Simulation summary

- triclinic Cd4 Mg2 S3 Se1 Te2 (P1, No. 1): r2SCAN effective mass of electrons 0.17 m_e